crystal, symmetry, case, method, remark, result
β-Ga2O3, #12, "As substituting for O (As(O)), on O bonded to 4 Ga at 2.01 Å on average, magnetization 0 μB per cell at charge +3 and 1 μB per cell at charge +2, not the lowest-energy form at charge +2", DD-r²SCAN, "it has rearranged away from the named sites; one charge is never the lowest (negative U); the carrier changes its orbital on the way; from an extrapolated curve; such barriers missed their lab check, and real ones can be far lower", classical capture barrier from the configuration-coordinate curves (electron capture at charge +3) 0.05 eV; Marcus capture barrier (electron capture at charge +3) 0.05 eV
a single In adatom on Ru(0001), -, -, PBEsol, the same calculation in r2SCAN+rVV10 missed its lab check on barriers, hopping diffusion barrier in the easiest direction 0.078 eV
rock salt GaN with Li on 8.33% of the cation sites and Nb on 8.33% of the cation sites, -, "stress-free, one quasi-random Ga40Li4Nb4N48 cell", LDA, the same calculation in r2SCAN+rVV10 missed its lab check, energy relative to the wurtzite phase 516.7 meV per formula unit
"tin-doped monoclinic HfO2, S.G. P21/c, 3.12% cation-site doping, 3.12% of O sites vacant and uncompensated", -, "σ = 0, single SQS configuration, Hf31SnO62", r²SCAN+rVV10, -, mean Bader charge of Sn 0.42 e; mean Bader charge of Hf 2.71 e; mean Bader charge of O -1.36 e
rhombohedral ZnInGaO4, #160, assuming an ordered atomic arrangement, HSE06 (partly with r²SCAN force constants) + 3- and 4-phonon and isotope scattering, "not checked against measurements; the real, disordered material conducts heat much less well", mean phonon scattering rate at 300 K (0.5 THz) 1.4 ns⁻¹; mean phonon scattering rate at 300 K (1 THz) 7.7 ns⁻¹; mean phonon scattering rate at 300 K (1.5 THz) 19 ns⁻¹; mean phonon scattering rate at 300 K (2 THz) 32 ns⁻¹; mean phonon scattering rate at 300 K (3 THz) 120 ns⁻¹; mean phonon scattering rate at 300 K (4 THz) 170 ns⁻¹
Cl-atom loss on electron ionization of gaseous CClBr3 (products: CBr3⁺ + Cl + 2 e⁻), -, -, PBE0-D3(BJ)//ωB97X-D3(BJ), -, thermochemical threshold energy at 0 K 10.62 eV
organosilicate glass (SiCOH) with two methyl groups to three Si (modelled as Si27C18O45H54), -, "one Cl2 molecule, at one cell's bottleneck, centred 1.84 Å from the nearest atom of the undisturbed glass, closest contact Cl to H 2.53 Å", transition-state theory on r²SCAN+rVV10, "not checked against measurements; the glass is a bond-switching model; may hold only below about 10^5 Pa; for the intact gas, which may also react with the glass; a lower path may be missing; uncertain by an order of magnitude or more; a real film may be far more permeable", "log10 of the permeability in mol/(m s Pa) (that cell's, dilute gas, 25 °C) -21.9"
Al, Fm-3m, "in shear on (110) along [001], other stresses relaxed", PBEsol, not checked against measurements; in r2SCAN an instability sets in before the peak, engineering shear strain at the peak stress 31.5 %